First-principles data

With DFT-PBEsol, we obtain for the band of the antisymmetric C-H stretch of CH3 bonded to In (4 modes per cell) at the reacting site after the step Hf-O-H* + InMe3 → Hf-O-InMe2* + CH4 (earlier: HfCl4 binds at O-H and loses Cl as HCl, then H2O replaces the grafted group's Cl with OH, releasing HCl (three times)) on α-cristobalite SiO₂(101) surface with 4.9 single silanol groups per nm² (1.6 nm² cell) (remark: the product may have lower forms) a mean length of the bonds involved in the stretch of 1.101 Å.